DFT results

## Sr2Bi3O6 (Amm2)
HSE06 results
magnetization M: 0.00 Bohr magnetons per atom

## Sc2VN3 (I4/mmm)
r2SCAN results
magnetization M: 0.00 Bohr magnetons per atom

## Ca2LaN2 (P-3m1)
r2SCAN+rVV10 results
magnetization M: 0.00 Bohr magnetons per atom

## Hf2ReIr (Fm-3m)
r2SCAN results
magnetization M: 0.00 Bohr magnetons per atom